Crystal, Space group, System, Method, Remark, Na displacement from the ideal lattice site [angstrom]
zincblende boron phosphide, "F-43m, cubic", "substitutional Na impurity at the B site, spin-1/2 defect with net charge +1, Na in an off-center position", r2SCAN, "rough, as its spin state depends on the k-points; its structure depends on the supercell's size", 0.74